crystal & space group & theory & result \\
\hline
As$_4$FeLa$_4$O$_4$Ru$_3$ & P$\bar{4}$m2 & r²SCAN & average Bader volume per La atom 19.5 Å³; average Bader volume per Fe atom 13.0 Å³; average Bader volume per Ru atom 18.5 Å³; average Bader volume per As atom 22.6 Å³; average Bader volume per O atom 13.4 Å³ \\
C$_4$H$_{12}$N$_6$NiS$_2$ & P2$_1$/c & HSE & computed smallest valence-to-conduction band separation at the same k-point 3.80 eV; bandgap calculated with spin–orbit coupling (SOC) 3.60 eV \\